iron(IV) chloride (FeCl₄) (No. 65), neutral iron antisite on the chlorine site (1-fold site), cell size N_atoms = 30 by HSE06 -> theoretical gap between the highest occupied and lowest unoccupied levels 0.000 eV, net magnetic moment of the simulation cell (spin only) 3 μB, maximum site-projected spin moment 4.009 μB